[WC] MAX-phase V₂GaC, biaxially strained by +1% in the (0001) plane: N(E) within ~0.2 eV of EF = 0.567 states/eV per atom
[optB86b-vdW] CrFe₂Ni₅ in I4/mmm, #139, biaxially strained by -3% in the (001) plane (remark: doubtful): N(E) within ~0.2 eV of EF = 0.965 states/eV per atom, spin polarization around the Fermi energy = -62.84 %, maximum site-projected spin moment = 2.342 μB
[r2SCAN] Ta₃Cu₂ in I4/mmm, #139: N(E) within ~0.2 eV of EF = 0.526 states/eV per atom
[r2SCAN] PbSn2Cd2Te5 in I4mm: N(E) within ~0.2 eV of EF = 0.118 states/eV per atom
[r2SCAN] WCo₄Rh₄ in Cm, #8, biaxially strained by +2% in the (100) plane: N(E) within ~0.2 eV of EF = 1.001 states/eV per atom, spin polarization around the Fermi energy = -44.61 %, maximum site-projected spin moment = 1.978 μB
[SOGGA] CsMoTeO₆ in P312, #149: N(E) within ~0.2 eV of EF = 0.182 states/eV per atom
[optB88-vdW] AgAu₂Sb in P4/mmm, #123, fixed InAu₂Sb cell (remark: doubtful): N(E) within ~0.2 eV of EF = 0.376 states/eV per atom, ⟨vF⟩ = 10.28 10⁵ m/s
[PBEsol] Rb2AgRuF6 in Fm-3m: N(E) within ~0.2 eV of EF = 0.830 states/eV per atom, spin polarization around the Fermi energy = -99.98 %, maximum site-projected spin moment = 0.614 μB
[HSE06] S in Pm-3m, #221, external pressure of 1.5 GPa: N(E) within ~0.2 eV of EF = 0.364 states/eV per atom
[PBEsol] ordered In₀.₈Ga₀.₂Sb in R-3m, #166: N(E) within ~0.2 eV of EF = 0.572 states/eV per atom
[MS0] YNiIn in C2/m, #12: N(E) within ~0.2 eV of EF = 0.603 states/eV per atom
[LDA] Co2Se3 in P21/m: N(E) within ~0.2 eV of EF = 0.757 states/eV per atom
[AM05] Y₃PtCd₂ in P-3m1, #164: N(E) within ~0.2 eV of EF = 0.629 states/eV per atom
[BEEF-vdW] alpha′-CoFe: N(E) within ~0.2 eV of EF = 0.786 states/eV per atom, ⟨vF⟩ = 3.719 10⁵ m/s, spin polarization around the Fermi energy = -62.27 %, maximum site-projected spin moment = 2.796 μB, magnetocrystalline anisotropy energy (MAE, easy axis positive) = 0.000 meV per atom, volumetric magnetocrystalline anisotropy Kmc (positive for easy axis, negative for easy plane) = 0.000 MJ/m³ [expt.: ordered moment = 2.8 μB (for Fe, ordered alloy, approximate, neutron diffraction and magnetization); Fe0.5Co0.5 (alloy): magnetic anisotropy constant = -0.0068 MJ/m³ (293 K, K1; composition in %)]
[r²SCAN+SOC] IrPtAg₂Al₄ in P4mm, #99, +1.5% uniaxial strain parallel to [100]: N(E) within ~0.2 eV of EF = 0.279 states/eV per atom, E_strain = 1.388 meV per atom, applied uniaxial stress (σ > 0 for tension) = 1.740 GPa
[LDA] PtNiCuAl in Pmmm, #47: N(E) within ~0.2 eV of EF = 0.245 states/eV per atom, ⟨vF⟩ = 4.761 10⁵ m/s
[OFR2] W₆NiGa in Pm-3, #200, biaxially strained by +1.2% in the (110) plane: N(E) within ~0.2 eV of EF = 0.579 states/eV per atom
[r2SCAN] Co₄Pd in R-3m, #166: N(E) within ~0.2 eV of EF = 0.781 states/eV per atom, spin polarization around the Fermi energy = -63.85 %, maximum site-projected spin moment = 2.002 μB
[LDA] γ-Cu3Sn in Fm-3m, at 12 GPa: N(E) within ~0.2 eV of EF = 0.199 states/eV per atom, ⟨vF⟩ = 12.86 10⁵ m/s
[vdW-DF2] FeSi in P2₁/c, #14: N(E) within ~0.2 eV of EF = 0.902 states/eV per atom, spin polarization around the Fermi energy = -37.36 %, maximum site-projected spin moment = 0.906 μB
[r²SCAN+SOC] TiCoCuAl in F-43m: N(E) within ~0.2 eV of EF = 0.856 states/eV per atom
[LDA (VWN)] Au₈In in I4/mmm, #139 (remark: doubtful): N(E) within ~0.2 eV of EF = 0.340 states/eV per atom
[PBEsol] LiCuAg₃Zn₄ in Imm2, #44, (010) plane strained biaxially by +1.5%, remaining dimensions unchanged: N(E) within ~0.2 eV of EF = 0.274 states/eV per atom, E_strain = 4.412 meV per atom, half-trace of the in-plane stress tensor (compression negative) = 3.152 GPa
[rVV10] LuFeC₂ in P4/nmm, #129: N(E) within ~0.2 eV of EF = 0.471 states/eV per atom, spin polarization around the Fermi energy = -50.21 %, maximum site-projected spin moment = 1.029 μB, magnetocrystalline anisotropy energy (MAE, easy axis positive) = 0.005 meV per atom, volumetric magnetocrystalline anisotropy Kmc (positive for easy axis, negative for easy plane) = 0.065 MJ/m³, orbital contribution to the magnetic moment of the most magnetic element = 0.028 μB